Calculated properties

NaS<sub>2</sub>Ta [P6<sub>3</sub>mc, hexagonal] by r²SCAN => calculated least direct gap 1.39 eV
AgCs<sub>2</sub>F<sub>6</sub>Rh [Fm-3m, cubic] by HSE06 => calculated least direct gap 3.84 eV
CaRe<sub>2</sub>O<sub>8</sub> (calcium perrhenate) [P-3m1, trigonal] by HSE06 => calculated least direct gap 5.96 eV, density 3.98 g/cm³ [observed: CaRe2O8 (phase not stated): density 4.94 g/cm³]
BFO<sub>3</sub>Pb<sub>2</sub> [Cm, monoclinic] by r²SCAN => calculated least direct gap 4.19 eV
CuI<sub>3</sub>Sr [I-4m2, tetragonal] by HSE06 => calculated least direct gap 2.30 eV, density 4.44 g/cm³, energy above competing phases 117 meV/atom
AcO<sub>4</sub>V [I4<sub>1</sub>/amd, tetragonal] by HSE06 => calculated least direct gap 4.74 eV
ordered K<sub>0.5</sub>Li<sub>0.5</sub>Br [Cmcm, orthorhombic] by HSE06 => calculated least direct gap 5.64 eV
ScCl<sub>3</sub> (scandium(III) chloride) [R-3, rhombohedral] by HSE06 => calculated least direct gap 5.37 eV
CuPbSe<sub>3</sub>Y [Cmcm, orthorhombic] by HSE06 => calculated least direct gap 2.16 eV, calculated band gap with spin-orbit coupling 1.66 eV
F<sub>2</sub>NaO<sub>2</sub>Ta [Pnc2, orthorhombic] by HSE06 => calculated least direct gap 5.03 eV, calculated band gap with spin-orbit coupling 4.96 eV
Na<sub>3</sub>BO<sub>3</sub> (trisodium borate) [P2<sub>1</sub>/c, monoclinic] by GGA-PBEsol => calculated least direct gap 3.24 eV
Ba3AsN [P63/m] by HSE06 => calculated least direct gap 1.70 eV
Cl<sub>3</sub>SeZr [P2/c, monoclinic] by HSE06 => calculated least direct gap 2.40 eV
K<sub>2</sub>Pb<sub>2</sub>Te<sub>3</sub> [R3, rhombohedral] by r²SCAN => calculated least direct gap 1.80 eV
KCdScTe3 [Cmcm] by r²SCAN => calculated least direct gap 1.34 eV
SnBrF [P4/nmm] by HSE06+D3 => calculated least direct gap 2.87 eV, density 5.78 g/cm³, energy above competing phases 28 meV/atom
Sr<sub>2</sub>GeO<sub>4</sub> (strontium orthogermanate) [Pna2<sub>1</sub>, orthorhombic] by r²SCAN => calculated least direct gap 4.32 eV
PbSi5O12 [C2/m] by HSE06 => calculated least direct gap 4.48 eV, calculated band gap with spin-orbit coupling 4.51 eV
B<sub>2</sub>F<sub>7</sub>Ga [P1, triclinic] by HSE06 => calculated least direct gap 6.72 eV
Dy3WO6(BO3) [P63, No. 173] by HSE06 (remark: 4f levels left out) => calculated least direct gap 4.95 eV
NaAgTe [P4/nmm] by HSE06 => calculated least direct gap 1.27 eV
GaNaSeTe [Cc, monoclinic] by HSE06 => calculated least direct gap 2.59 eV
LiGaGe-type lithium zinc antimonide by HSE06 => calculated least direct gap 1.07 eV
LaMo<sub>2</sub>O<sub>8</sub>Rb [P4/nnc, tetragonal] by HSE06 => calculated least direct gap 5.31 eV